* the reaction AlH2I* → AlHI* + H* on Al/Cu-terminated η2-CuAl(001) (axes b < c < a): harmonic transition-state theory on rev-vdW-DF2 (remark: this method missed its lab check on barriers; a lower path, on which other bonds change too, may exist; the barrier may be too low, as DFT didn't follow the whole path) base-10 logarithm of the forward reaction rate constant in s⁻¹ at 200 °C 5.7, base-10 logarithm of the forward reaction rate constant in s⁻¹ at 300 °C 7.1, base-10 logarithm of the forward reaction rate constant in s⁻¹ at 400 °C 8.0, base-10 logarithm of the per-site reverse rate constant in s⁻¹ at 300 °C and unit coverages 7.5, log10 of the reactive sticking coefficient at 300 °C 0.0